{"formula": "rhombohedral N2 Ti3", "sg": "R-3c, rhombohedral", "case": "(01-12) face", "xc": "r2SCAN", "specific surface energy [J/m²]": 2.3}
{"formula": "monoclinic ditellurium pentoxide (Te2O5)", "sg": "P2_1, monoclinic", "case": "(001) face", "xc": "r2SCAN+rVV10", "specific surface energy [J/m²]": 0.7}
{"formula": "tetragonal Mg2 Sc2 Zn1", "sg": "I4/mmm, tetragonal", "case": "(001) face", "xc": "r2SCAN+rVV10", "specific surface energy [J/m²]": 0.9}
{"formula": "rhombohedral O12 Ru1 Tm6", "sg": "R-3, rhombohedral", "case": "(21-31) face", "xc": "r2SCAN", "specific surface energy [J/m²]": 1.0}
{"formula": "rhombohedral Fe1 Mn2 O6 Ta1", "sg": "R3, rhombohedral", "case": "(10-17) face", "xc": "r2SCAN", "specific surface energy [J/m²]": 1.0}
{"formula": "Y10Sn3Sb3", "sg": "P-62m", "case": "(11-22) surface", "xc": "r2SCAN", "specific surface energy [J/m²]": 1.1}
{"formula": "hexagonal Co2 In9 Sr1", "sg": "P6/mmm, hexagonal", "case": "(0001) face, spin polarization neglected", "xc": "r2SCAN", "specific surface energy [J/m²]": 0.8}
{"formula": "orthorhombic B6 Cr2 V3", "sg": "Cmmm, orthorhombic", "case": "(101) face, spin polarization neglected", "xc": "PBEsol", "specific surface energy [J/m²]": 3.3}
{"formula": "trigonal Ca1 Ga2 H2", "sg": "P-3m1, trigonal", "case": "(0001) face", "xc": "r2SCAN+rVV10", "specific surface energy [J/m²]": 0.8}
{"formula": "CsHoTe2", "sg": "R-3m", "case": "(10-17) surface", "xc": "r2SCAN+rVV10", "specific surface energy [J/m²]": 0.4}
{"formula": "monoclinic Ba4 N4 U1", "sg": "C2, monoclinic", "case": "(100) face", "xc": "r2SCAN", "specific surface energy [J/m²]": 0.3}
{"formula": "SrPbO2", "sg": "C2/c", "case": "(11-2) surface", "xc": "r2SCAN", "specific surface energy [J/m²]": 0.5}
{"formula": "hexagonal C1 Ir1 V2", "sg": "P6_3/mmc, hexagonal", "case": "(10-11) face", "xc": "r2SCAN", "specific surface energy [J/m²]": 2.8}
{"formula": "tetragonal Co7 Fe3", "sg": "P4/mmm, tetragonal", "case": "(111) face", "xc": "r2SCAN+rVV10", "specific surface energy [J/m²]": 3.1}
{"formula": "cubic Cu3 Dy3 Sb4", "sg": "I-43d, cubic", "case": "(100) face", "xc": "r2SCAN", "remark": "may be polar", "specific surface energy [J/m²]": 1.1}
{"formula": "orthorhombic Cu1 K2 P1", "sg": "Cmcm, orthorhombic", "case": "(100) face", "xc": "r2SCAN", "specific surface energy [J/m²]": 0.3}